- Cu-In-Sn compound CuInSn (P4_2/mmc): DFT-HSE06 (remark: doubtful: it includes the strain energy of another functional's geometry) total energy with respect to the F-43m structure 10.52 meV atom⁻¹